- IrLaMgGe2 (#119): SevenNet-0 (machine-learned potential) (remark: without LO-TO splitting) highest Γ-point phonon frequency 283 cm-1
- Mo4W2Ta (#107): EAM (force field) (remark: without LO-TO splitting) highest Γ-point phonon frequency 235 cm-1
- SrGa2Al (Pnma): PET-MAD-S 1.6 (machine-learned potential) (remark: without LO-TO splitting) highest Γ-point phonon frequency 288 cm-1
- AgAu4Ni (#123): EAM (force field) (remark: without LO-TO splitting) highest Γ-point phonon frequency 192 cm-1
- Zr2MoN3 (C2/m): MACE-MPA-0 (machine-learned potential) (remark: without LO-TO splitting) highest Γ-point phonon frequency 517 cm-1
- V2PtS6 (#12): rVV10 (remark: without LO-TO splitting) highest Γ-point phonon frequency 397 cm-1
- ordered Ga0.5Al0.5P0.5Sb0.5 (#8): DFT-PBEsol (remark: without LO-TO splitting) highest Γ-point phonon frequency 394 cm-1
- MnSc6As2 (#189): DFT-PBEsol (remark: without LO-TO splitting) highest Γ-point phonon frequency 291 cm-1
- AgAuLa2Mg4 (#38): DFT-PBEsol (remark: without LO-TO splitting) highest Γ-point phonon frequency 247 cm-1
- NiIr3 (#47): DFT-PBEsol (remark: without LO-TO splitting) highest Γ-point phonon frequency 235 cm-1
- Al2InAsSb2 (#44): WC (remark: without LO-TO splitting) highest Γ-point phonon frequency 347 cm-1
- Sr2RaF6 (#139): DFT-PBEsol (remark: without LO-TO splitting) highest Γ-point phonon frequency 348 cm-1
- BaRhO6I (P312): DFT-PBEsol (remark: without LO-TO splitting) highest Γ-point phonon frequency 648 cm-1
- AlAg2Pd2 (#139): EAM (force field) (remark: doubtful: it relaxed to a cell whose proportions differ from the given one's by over 8%; without LO-TO splitting) highest Γ-point phonon frequency 284 cm-1
- HfTa2Mn3 (P4/mmm): MACE-MPA-0 (machine-learned potential) (remark: without LO-TO splitting) highest Γ-point phonon frequency 253 cm-1
- CoSrO6At (#149): DFT-PBEsol (remark: without LO-TO splitting) highest Γ-point phonon frequency 640 cm-1
- IrLaMgSi2 (#119): MACE-MPA-0 (machine-learned potential) (remark: without LO-TO splitting) highest Γ-point phonon frequency 366 cm-1
- ordered Mg0.2Cd0.4Zn0.4S (#8): DFT-PBEsol (remark: without LO-TO splitting) highest Γ-point phonon frequency 363 cm-1
- RaBe2P2 (I4/mmm): DFT-PBEsol (remark: without LO-TO splitting) highest Γ-point phonon frequency 563 cm-1
- SnCu2Tl2Se4 (#42): SevenNet-0 (machine-learned potential) (remark: without LO-TO splitting) highest Γ-point phonon frequency 203 cm-1
- Mn4WTi5 (#123): DFT-r2SCAN (remark: without LO-TO splitting) highest Γ-point phonon frequency 329 cm-1
- Fr2HgF2Cl2 (I4/mmm): PET-MAD-S 1.6 (machine-learned potential) (remark: without LO-TO splitting) highest Γ-point phonon frequency 215 cm-1
- AgZn2GaS4 (I-42m): PET-MAD-S 1.6 (machine-learned potential) (remark: without LO-TO splitting) highest Γ-point phonon frequency 351 cm-1
- Ni3PdB2 (#42): DFT-PBEsol (remark: without LO-TO splitting) highest Γ-point phonon frequency 497 cm-1
- Al2AuAgO4 (#187): SevenNet-l3i5 (machine-learned potential) (remark: without LO-TO splitting) highest Γ-point phonon frequency 668 cm-1
- TcKRb2O4 (#82): DFT-PBEsol (remark: without LO-TO splitting) highest Γ-point phonon frequency 788 cm-1
- HgTeCl (#2): PET-OMAD-S+D3(BJ) (machine-learned potential) (remark: without LO-TO splitting) highest Γ-point phonon frequency 234 cm-1
- Ni5Pd2Fe (#139): MACE-MPA-0 (machine-learned potential) (remark: without LO-TO splitting) highest Γ-point phonon frequency 245 cm-1
- Mg2ZrO4 (C2/m): rigid-ion Morse (force field) (remark: without LO-TO splitting) highest Γ-point phonon frequency 808 cm-1
- Ni7Pd5 (#12): MACE-MPA-0 (machine-learned potential) (remark: without LO-TO splitting) highest Γ-point phonon frequency 245 cm-1
- AlCoIrMn (#216): DFT-PBEsol (remark: without LO-TO splitting) highest Γ-point phonon frequency 338 cm-1
- Fe2Te (#164): rVV10 (remark: without LO-TO splitting) highest Γ-point phonon frequency 266 cm-1